[r2SCAN-D4//ωB97X-D3(BJ)] the gas-phase abstraction TiF4 + H → TiF3 + HF (remark: the same calculation in ωB97M-V missed its lab check on transition metals' reaction enthalpies): molar reaction enthalpy ΔrH at T = 298 K = 25.4 kJ/mol
[PBE0-D3(BJ)] gas-phase reaction ZnCl2 + NH3 → ZnCl(NH2) + HCl (remark: not checked against measurements): ΔH(298 K) of reaction = 104.2 kJ/mol, reaction entropy change at 298 K, 1 bar = 15 J/(mol K)
[ωB97M-V//PBE0-D3(BJ)] gas-phase reaction Si(OEt)4 + HF → SiF(OEt)3 + EtOH (remark: not checked against measurements): ΔH(298 K) of reaction = -32.9 kJ/mol, Gibbs free energy change of the reaction at 298 K and 1 bar = -50 kJ/mol, Gibbs free energy change of the reaction at 500 K and 1 bar = -62 kJ/mol, Gibbs free energy change of the reaction at 700 K and 1 bar = -74 kJ/mol
[CCSD(T)//PBE0-D3(BJ)] gas-phase reaction AlH2(CH3) → Al(CH3) + H2 (remark: the same calculation in ωB97M-V missed its lab check): enthalpy change for the reaction at 298 K = 112.1 kJ/mol
[CCSD(T)//ωB97X-D3(BJ)] the gas-phase abstraction SiHCl3 + H → SiHCl2 + HCl: molar reaction enthalpy ΔrH at T = 298 K = 31.2 kJ/mol
[rev-vdW-DF2//PBE0-D3(BJ)] gas-phase reaction HfI4 → HfI3 + I (remark: not checked against measurements): enthalpy change for the reaction at 298 K = 354.8 kJ/mol
[CCSD(T)//PBE0-D3(BJ)] gas-phase reaction SiMe(NMe2)3 + HF → SiMeF(NMe2)2 + HNMe2 (remark: not checked against measurements): ΔH(298 K) of reaction = -91.7 kJ/mol
[ωB97M-V//PBE0-D3(BJ) in PySCF] gas-phase reaction SiBr2I2 → SiBr2I + I: enthalpy change for the reaction at 298 K = 274.1 kJ/mol
[CCSD(T)//ωB97X-D3(BJ)] addition reaction WO2Cl2 + HI → WO(OH)Cl2I in the gas phase (remark: not checked against measurements): molar reaction enthalpy ΔrH at T = 298 K = -19.3 kJ/mol
[PBE0-D3(BJ)] gas-phase reaction BH2(SiMe3) → BH + SiHMe3 (remark: not checked against measurements): ΔH(298 K) of reaction = 340.4 kJ/mol, reaction entropy change at 298 K, 1 bar = 119 J/(mol K)
[PW6B95-D3(BJ)//ωB97X-D3(BJ)] insertion MoOF4(g) + SiCl2(g) → MoO(SiCl2F)F3(g) (remark: the same calculation in ωB97M-V missed its lab check on transition metals' reaction enthalpies): molar reaction enthalpy ΔrH at T = 298 K = -179.8 kJ/mol
[r2SCAN+rVV10//PBE0-D3(BJ)] gas-phase reaction Sc(MeCp)3 → ScH(MeCp)2 + cyclo[C(CH2)CHCHCHCH] (remark: not checked against measurements): enthalpy change for the reaction at 298 K = 235.1 kJ/mol
[PBE0-D3(BJ)//ωB97X-D3(BJ)] the gas-phase protolysis SiHCl3 + (CH3)2NNH2 → SiHCl2NHN(CH3)2 + HCl: molar reaction enthalpy ΔrH at T = 298 K = 16.4 kJ/mol
[PBE0-D3(BJ)] gas-phase reaction HF → F + H (remark: not checked against measurements): enthalpy change for the reaction at 298 K = 550.3 kJ/mol, ΔS at 298 K and 1 bar = 100 J/(mol K)
[PBE0-D3(BJ)//ωB97X-D3(BJ)] oxidative addition CuCl(g) + H2(g) → CuH2Cl(g) (remark: the same calculation in ωB97M-V missed its lab check on transition metals' reaction enthalpies; a species has a lower, rearranged form; a species is a high-lying triplet, not what would really form): molar reaction enthalpy ΔrH at T = 298 K = 234.1 kJ/mol
[ωB97M(2)//PBE0-D3(BJ)] gas-phase reaction SiI3N(C(CH3)(NCH3))(CH3) → SiI3NHCH3 + CH3NCCH2 (remark: not checked against measurements): enthalpy change for the reaction at 298 K = 166.3 kJ/mol